MACE-MPA-0 (machine-learned potential) gives LiTi2Se4 (Fd-3m) a lowest q = 0 optical phonon frequency ν_opt (minus sign if imaginary) of -36.31 1/cm.
PET-OMat-S (machine-learned potential) predicts that InSbPAs (Pmm2) (remark: doubtful: it relaxed to a cell whose proportions differ from the given one's by over 8%) has a lowest q = 0 optical phonon frequency ν_opt (minus sign if imaginary) of 54.38 1/cm.